Computed values

At the rev-vdW-DF2 level, the reaction Rh(EtCp)(chd)* → Rh(chd)* + (EtCp)* on Rh(111) precovered with 5.7 NH per nm² (1.57 nm² cell, chd: 1,3-cyclohexadiene) (remark: DFT didn't follow the whole path) shows a Rh-C bond length in the transition state (breaking bond) of 2.13 Å, a transition-state imaginary-mode wavenumber with immobile slab atoms, sign dropped of 88 cm^-1, a net adsorbate charge at the transition state from Bader analysis of -0.01 e and a ΔZPE‡ (forward) of -0.05 eV.